Computed values

compound  symmetry  case  theory  density of states within about 0.2 eV of the Fermi level [states/eV per atom]  mean Fermi velocity [10⁵ m/s]
AlB2-type NbB2  P6/mmm  +1% uniaxial strain along [11-20]  PBE  0.332  8.310